First-principles data

Compound; Symmetry; Case; Theory; Result
Ru2GeSi; Fm-3m; -; r²SCAN; "D(E) averaged from about 0.2 eV below to about 0.2 eV above E_F 0.173 states/eV per atom; Fermi-surface average of v_F 9.131 10⁵ m/s"
ReMoO6; -; two-dimensional crystal; LDA; DOS at the Fermi level 0.200 states/eV per atom
Mg3ZnO4; R-3m; -; SevenNet-l3i5 (machine-learned potential); "polycrystalline shear modulus in the Voigt-Reuss-Hill approximation 81.63 GPa; Hill Young's modulus E_H 206.6 GPa; second-order elastic constant C11 275.5 GPa; second-order elastic constant C12 89.95 GPa; second-order elastic constant C13 76.98 GPa; second-order elastic constant C33 283.3 GPa"
Ge2HfN4; Pm; -; PBEsol; "ρ_calc 6.587 g/cm³; mean nearest-neighbour distance 1.868 Å; cell length b 3.188 Å; c 8.278 Å; cell angle beta (conventional cell) 116.5 degrees; average of the 4 shortest interatomic distances from the Hf site 2.012 Å"
GaAl3S4; I-42m; -; PBEsol; D(E) averaged from about 0.2 eV below to about 0.2 eV above E_F 0.074 states/eV per atom
Ba2CuTeO6; I4/mmm; +1% (110) biaxial strain; PBEsol; magnetization M 0.09 Bohr magnetons per atom
pseudobrookite Fe2TiO5; -; +3% (100) biaxial strain; rigid-ion Morse (force field); "strain energy 14.51 meV per atom; mean in-plane stress (negative in compression) 6.601 GPa"
zircon-type ScAsO4; I4_1/amd; -; LDA; ΔE_f -2.49 eV atom⁻¹